1. HfVO4 in C2/m, (001) surface, ending in O over O and HfV, from the bulk band edges: r2SCAN+U ionization energy 6.49 eV